Calculated properties

* wurtzite AlN (P63mc), Si on Al's site next to interstitial N, charge -1, spin 1/2, about C1 symmetry, nucleus: N with 1 N at 1.47 Å, 1 Si at 1.71 Å and 3 Al at 2.00 to 2.22 Å, part of the defect, 1.71 Å from the atom with the most spin: hybrid DFT (HSE06) (remark: this charge is never the stable one) ¹⁴N principal hyperfine coupling constant (smallest in magnitude) 0.03 MHz, ¹⁴N HFC principal value Aii (second largest in magnitude) 0.16 MHz, largest-magnitude principal value of the ¹⁴N hyperfine tensor 0.51 MHz, part of the ¹⁴N hyperfine constant a_iso due to core-electron spin polarization 0.05 MHz